Within r2SCAN meta-GGA, CoAsS (P213) is found to have a median energy of the optical transitions of 3.141 eV. a (100)-oriented AuSn4Sb2 surface (C2/m) (11.9 Å thick) was studied in vdW-DF (remark: doubtful), where its density of states within about 0.2 eV of the Fermi level equals 0.415 states/eV per atom. Au substituting for Al in β1-Cu3Al (Fm-3m) (1 in 8) was studied in vdW-DF2 (remark: doubtful: it includes the strain energy of another functional's geometry), where its substitution energy equals 0.88 eV. a (100)-oriented MgHg2Zn2Te5 surface (I-4m2) (6.7 Å thick) was studied in HSEsol, where its calculated band gap equals 1.65 eV. Within HSE06 hybrid DFT, WRu3CoSi5 (P4mm) is found to have a calculated band gap of 0.00 eV. N_i^{0} in NbIrCo4 (F-43m) (supercell size: 24 atoms, reference: pure elements) was studied in HSE06 hybrid DFT (remark: doubtful: it includes the strain energy of another functional's geometry), where its formation energy equals 0.37 eV. Within TASK, Zr3Ti3GeSi2 (P31m) is found to have a density of states within about 0.4 eV of the Fermi level of 0.591 states/eV per atom. A sheet of SiTe (C2) (1 layer) was studied in vdW-DF-cx, where its ionization potential equals 4.29 eV. a (010)-oriented Sr5N2S2 surface (C2/m) (7.3 Å thick) was studied in HISS, where its calculated smallest direct gap equals 1.664 eV. Within DFT (PBEsol), Sb_Cu^{0} in PdCu4Sb (F-43m) (24-atom supercell) is found to have a density of states within about 0.4 eV of the Fermi level of 0.290 states/eV per atom. Within DFT (PBEsol), a (010)-oriented Ge2Si2C surface (Cm) (3.6 Å thick) is found to have a surface energy of 0.97 J/m2. Mo_Nb^{0} in Nb2WMo (P4/mmm) (supercell size: 32 atoms, reference: pure elements) was studied in r2SCAN+SOC (remark: doubtful: it includes the strain energy of another functional's geometry), where its formation energy equals 0.01 eV. Within DFT (PBEsol), a (100)-oriented ZrPd6Au2 surface (C2/m) (8.4 Å thick) is found to have a surface energy of 1.81 J/m2. trirutile Ta2VO6 was studied in HSE06 hybrid DFT (remark: not the ground state), where its magnetic moment equals 0.33 μB/atom. As_Ge in orthorhombic CaGeO3 perovskite (sublattice concentration 1/8) was studied in MS1 (remark: doubtful: it includes the strain energy of another functional's geometry), where its substitution energy equals 2.37 eV. a (11-20)-oriented YZr2N3 surface (P-3m1) (9.8 Å thick) was studied in HSE06 hybrid DFT, where its work function equals 2.76 eV.